Computed values

When the Fe-Ni-Pt compound FeNi2Pt9 (space group P4/mmm) is calculated with DFT (r2SCAN), the magnetic polarization J is 0.55 T and the spin polarization P at the Fermi energy is -30 %. When CsNaNbBr6 (space group P-31c) is calculated with r²SCAN+rVV10, the magnetic polarization J is 0.033 T. We ran DFT (r2SCAN) on cerium plutonium oxide (Ce2PuO6) (space group P-3m1) and found that its magnetic polarization J is 0.39 T. When Ti3Pt2Ga4 (space group C2/m) is calculated with DFT (r2SCAN), the magnetic polarization J is 0.029 T and the spin polarization P at the Fermi energy is 17 %. We ran DFT (r2SCAN) on RbCu4F8 (space group C2/m) and found that its magnetic polarization J is 0.15 T and its spin polarization P at the Fermi energy is -100 %. We ran DFT (r2SCAN) on molybdenum iron antimonide (MoFeSb) (space group F-43m) and found that its magnetic polarization J is 0.22 T and its spin polarization P at the Fermi energy is 85 %. When sodium neptunium iodide (NaNpI4) (space group C2/m) is calculated with r²SCAN+rVV10, the magnetic polarization J is 0.19 T. We ran DFT (r2SCAN) on the Nb-Fe-Ag compound NbFe4Ag (space group F-43m) and found that its magnetic polarization J is 1.19 T and its spin polarization P at the Fermi energy is -61 %.